crystal & space group & theory & bulk modulus [GPa] \\
\hline
β-NaVO3 & Pnma & r²SCAN+rVV10 & 43 \\